| formula | space group | case | method | remark | result |
|---|---|---|---|---|---|
| Sb2Te3 | R-3m | tetradymite structure, [2-1-10] tension, transverse and shear stresses relaxed | optB88-vdW | past the first instability in r2SCAN+rVV10 | true tensile stress (at 7.5% tensile strain) 3.13 GPa; true tensile stress (at 10% tensile strain) 3.86 GPa; true tensile stress (at 12.5% tensile strain) 4.36 GPa; true tensile stress (at 15% tensile strain) 4.78 GPa; true tensile stress (at 17.5% tensile strain) 5.19 GPa; true tensile stress (at 20% tensile strain) 5.73 GPa |
| beta-Ga2O3 | C2/m | Sr on Ga's site, charge +1, spin 1, on the Ga site with 6 O at a mean 2.00 Å, about Cs symmetry, nucleus: O with 2 Ga at 1.89 to 2.07 Å and 1 Sr at 2.39 Å, with the most spin, mean of 2 alike | DD-PBE0 on HSE06 geometries | a lower, rearranged state exists | isotropic ¹⁷O hyperfine coupling a -45.4 MHz; axial ¹⁷O hyperfine coupling b (A∥ = a + 2b) -49.0 MHz; quadrupole coupling eQVzz/h of ¹⁷O -10.1 MHz; net spin on the atom (in its Voronoi cell) 0.637 electrons |
| a shorted capacitor of wurtzite Al0.67Sc0.33N (0001) between Ti-ended TiN(111) electrodes | - | 8 cation planes thick, ordered alloy with zigzag chains of the rarer cation, rock-salt TiN strained to fit the film, abrupt single-domain model, with 1/3 H added for each outermost cation at its top interface, polarized toward the top interface | RPBE on r2SCAN+rVV10 geometries | the same calculation in HSE06 missed its lab check; the electrode is strained by up to 5.6% | electron barrier (interface that the polarization points away from) 0.62 eV; electron barrier (interface that the polarization points toward) 1.34 eV; hole barrier (interface that the polarization points away from) 2.41 eV; hole barrier (interface that the polarization points toward) 1.69 eV |
| InGaZnO4 (amorphous, surface OH: 6.9 nm⁻²) | - | band of the Ga-O stretch of OH bonded to Ga (the higher in wavenumber of 2 such; one mode per cell) at the reacting site before the step O-H* + O-AlCl2* → (O)2AlCl* + HCl (earlier: AlCl3 monomer binds at O-H and loses Cl as HCl), computational cell 1.2 nm² in area | DFT-PBEsol | not checked against measurements; one small patch, and a learned potential made the glass; other bonds also changed, which the equation doesn't show | infrared intensity (per cell, field normal to the surface) 12 km/mol |
| silver adatom on vanadium (110) | - | - | DFT-PBEsol | the same calculation in r2SCAN+rVV10 missed its lab check on barriers | hopping diffusion barrier in the easiest direction 0.189 eV |
| the gas-phase reaction LaCp2(NHMe) → LaCp2 + NHMe | - | - | PBE0-D3(BJ) | not checked against measurements | reaction entropy at 298 K and 1 bar 176 J/(mol K) |
| the reaction Cu(dmap)* → Cu* + dmap* on Al/Cu-terminated θ-CuAl2(101) | - | dmap: 1-dimethylamino-2-propoxide | rev-vdW-DF2 | this method puts whole depositions too far uphill | reaction energy (each species adsorbed separately) -0.17 eV |
| process GaCl2(NiPr2)(g) + e⁻ → GaCl(NiPr2)(g) + Cl⁺(g) + 2e⁻ | - | - | PBE0-D3(BJ)//ωB97X-D3(BJ) | not checked against measurements | thermochemical threshold energy at 0 K 17.26 eV |
| substitutional Si on the Ga site near the interface of Al0.25Ga0.75N grown pseudomorphically on GaN(0001) | - | 4.2 Å into the Al0.25Ga0.75N from interface 1, the Ga face, (0001), of GaN against Al0.25Ga0.75N | HISS | one site in one model; shallow levels aren't counted | stable charge across the gap of GaN 1 e |
| Ga3AlP4 | P-43m | interstitial W, atomically ordered alloy | r2SCAN with HSE06 band edges | a lower state may be missing | lowest stable charge 0.00 e |
| a free-standing (-111) film of 6 cation layers cut from monoclinic (P21/c) HfO2 | - | with 2 H2O taken up on each face, doped with 2 La for Hf and 1 O vacancy per 44 Å² cell, dopants in the middle layers | PBEsol on r2SCAN+rVV10 geometries | not checked against measurements; sensitive to the arrangement of H | magnitude of the change on doping in the vacuum-level step 0.29 eV |
| cubic Y2O3 | Ia-3 | complex of a Hf-for-Y substitution and a Si-for-Y substitution, charge 0, C1 symmetry, local vibrational mode: the highest of 3 | DFT-r2SCAN | its lab check passed, but had no case like this | isotope shift of the harmonic wavenumber (³⁰Si in place of ²⁸Si at the defect's Si) -9.9 cm-1; isotope shift of the harmonic wavenumber (¹⁸O in place of ¹⁶O at an O 1.70 Å from the defect's Si) -12.6 cm-1 |